At the PW6B95-D3(BJ)//ωB97X-D3(BJ) level, a reaction intermediate of MoOCl3 + Al(C2H5)3 → MoO(C2H5)Cl2 + Al(C2H5)2Cl (ligand exchange, gas phase) (doublet, with both the old and the new bonds, off the path) (remark: not checked against measurements) shows a ΔH(298 K) relative to separated reactants of -117.6 kJ mol⁻¹.

At the PBE0-D3(BJ)//ωB97X-D3(BJ) level, an intermediate of the gas-phase protolysis PtF6 + HBr → PtBrF5 + HF (triplet, whose only reacting bonds are the old Pt-F and the new H-F) (remark: not checked against measurements; strong spin-orbit coupling is left out) shows a ΔH(298 K) relative to separated reactants of -108.6 kJ mol⁻¹.

At the ωB97M-V//ωB97X-D3(BJ) level, the reactant complex of the gas-phase protolysis MoHCp2F + HF → MoCp2F2 + H2 (singlet) (remark: not checked against measurements) shows a ΔH(298 K) relative to separated reactants of -68.0 kJ mol⁻¹.

According to ωB97M-V//ωB97X-D3(BJ), the reactant complex of the gas-phase abstraction Sc(Me-amd)Cp2 + OH → Sc(CH3NC(CH2)NCH3)Cp2 + H2O (doublet; Me-amd: N,N'-dimethylacetamidinate) (remark: not checked against measurements) has a ΔH(298 K) relative to separated reactants of -26.5 kJ mol⁻¹.

At the ωB97M-V//ωB97X-D3(BJ) level, the pre-reaction complex of the gas-phase ligand exchange Ga(C2H5)F2 + Zn(C2H5)2 → Ga(C2H5)2F + Zn(C2H5)F (singlet) (remark: not checked against measurements) shows a ΔH(298 K) relative to separated reactants of -46.8 kJ mol⁻¹.

At the PW6B95-D3(BJ)//ωB97X-D3(BJ) level, the reactant complex of the gas-phase ligand exchange Ir(acac)(cod) + Al(CH3)3 → Ir(CH3)(cod) + Al(acac)(CH3)2 (singlet; acac: acetylacetonate, cod: 1,5-cyclooctadiene) (remark: not checked against measurements) shows a ΔH(298 K) relative to separated reactants of -62.8 kJ mol⁻¹.

At the r2SCAN-D4//ωB97X-D3(BJ) level, the product complex of the gas-phase ligand exchange BHBr2 + BH3 → BH2Br + BH2Br (singlet) (remark: not checked against measurements) shows a ΔH(298 K) relative to separated reactants of -117.6 kJ mol⁻¹.

According to PBE0-D3(BJ)//ωB97X-D3(BJ) (ωB97X-V for some structures), the reactant complex of the gas-phase ligand exchange ReCl5 + SiH2I2 → ReCl4I + SiH2ClI (triplet) (remark: not checked against measurements; strong spin-orbit coupling is left out) has a ΔH(298 K) relative to separated reactants of -18.9 kJ mol⁻¹.